DFT results

Formula & Symmetry & System & Functional & Remark & log₁₀ c_v for 50% He trapping at 100 °C (c_v in vacancies per host atom) & log₁₀ c_v for 50% He trapping at 400 °C (c_v in vacancies per host atom) & log₁₀ c_v for 50% He trapping at 800 °C (c_v in vacancies per host atom) \\
\hline
titanium trialuminide & I4/mmm & V_Al–He complex, most stable of the nonequivalent Al vacancy sites & RPBE on rescaled r2SCAN geometries & not checked against measurements & -34.6 & -19.6 & -12.7 \\
pentatitanium trisilicide & P63/mcm & V_Ti–He complex, most stable of the nonequivalent Ti vacancy sites & RPBE on rescaled r2SCAN geometries & not checked against measurements & -13.1 & -7.6 & -5.1 \\